First-principles data

Within r2SCAN, the (100) surface plane of Ca5Si4 in No. 12 (top layer Ca, then CaSi) is found to have a mean in-plane tensile surface stress of 0.7 N/m.
The (0001) surface plane of YScO3 in No. 148 (top layer Sc, then 3 O) was studied in r2SCAN, where its calculated band gap energy at the crystal face equals 3.30 eV.